DFT results

Experimentally, Ge0.8Si0.2 (alloy, Fd-3m) has a band gap of 0.86 eV (single crystal). We ran HISS on tetragonal Ge4Si (I4/mmm, No. 139) and found that its theoretical energy gap is 0.00 eV.
When monoclinic Tl2Ga2S3Se (Cm, No. 8) is calculated with rVV10 (remark: without LO-TO splitting), the highest optical phonon frequency at Γ is 339 cm⁻¹.